DFT results

We ran TASK on r2SCAN geometries on F-43m CdTe containing 9.0×10²⁰ cm⁻³ of In_Cd defects (6.25% of Cd sites) (periodic array of neutral dopants, at the undoped r2SCAN+rVV10 lattice, no spin-orbit coupling) (remark: not checked against measurements; its carriers are neither clearly free nor bound) and found that its mean energy of the minority-spin In s level in the conduction band (above the valence band edge) is 2.42 eV, its bottom of the minority-spin In s level in the conduction band (above the valence band edge) is 2.27 eV, its top of the minority-spin In s level in the conduction band (above the valence band edge) is 2.47 eV, its filling of the minority-spin In s level in the conduction band is 0.0 % and its share on In of the minority-spin In s level in the conduction band is 34 %.